DFT results

Crystal	Space group	Case	Method	Result
Fe2P-type Pd2Ge	-	-	PET-MAD-S 1.6 (machine-learned potential)	volume 15.0 Å³/atom
tetragonal AlAu2Cu5	I4/mmm, no. 139	-	r2SCAN	density of states within about 0.2 eV of the Fermi level 0.278 states/eV per atom; elastic constant C11 245.9 GPa; elastic constant C12 60.24 GPa; elastic constant C13 148.3 GPa; elastic constant C33 184.6 GPa; elastic constant C44 86.67 GPa
TeI4	I41/amd	+1.5% uniaxial strain along [001]	r2SCAN+D3(BJ)	mean electron effective mass 1.13 m_e
tetragonal Al4CuPd3La2	P-4m2, no. 115	-	r2SCAN	volume 19.5 Å³/atom
monoclinic NbTaC2	Cm, no. 8	-	SCAN	calculated band gap 0.00 eV
orthorhombic SnCdO2	Pmn21, no. 31	under uniaxial strain of +0.75% in the [010] direction	r2SCAN+rVV10	longest distance from Sn to its first shell of neighbours 2.167 Å; mean transverse strain -0.103 %
monoclinic C10H24P2O4	C2/m, no. 12	-	rVV10	mean electron effective mass 1.96 m_e
cubic Ni3Ta	Pm-3m, no. 221	at the lattice parameters of TaRh3	mBEEF	density of states within about 0.2 eV of the Fermi level 1.456 states/eV per atom; mean Fermi velocity 1.242 10⁵ m/s; spin polarisation near the Fermi level 72.25 %; largest spin moment on one atom 0.268 μB